Q: What does HSE06+SOC give for Au2P3 (C2/m)?
A: The undoped conductivity over relaxation time (third, 300 K) is 0.89 ×10¹⁸ per Ω m s, the undoped conductivity over relaxation time (third, 600 K) is 1.6 ×10¹⁸ per Ω m s and the undoped conductivity over relaxation time (third, 900 K) is 2.6 ×10¹⁸ per Ω m s.

Q: What does r2SCAN+SOC give for PbPdO2 (Imma) (remark: The undoped crystal's own electrons and holes change the coefficient by 10 μV/K or more up to 10¹⁹ per cm³ at 300 K, up to 10²⁰ at 600 K and up to 10²⁰ at 900 K, and the second set's often at heavier doping and lower temperature too. Those values hang on the overlap, and on giving electrons and holes the same relaxation time. r2SCAN can close a real gap. HSE06 gives these bands a gap of 0.94 eV)?
A: The undoped conductivity over relaxation time (300 K) is 1.1 ×10¹⁸ per Ω m s, the undoped conductivity over relaxation time (600 K) is 2.9 ×10¹⁸ per Ω m s and the undoped conductivity over relaxation time (900 K) is 5.5 ×10¹⁸ per Ω m s.